DFT results

r2SCAN+U predicts that monoclinic NaGe2VO6 (C2/c) has a net magnetic moment μ of 0.00 Bohr magnetons per atom.
r2SCAN+rVV10 predicts that orthorhombic ScAsTe (Pnma) has a rigidity modulus of 50 GPa and an elastic modulus (E) of 124 GPa.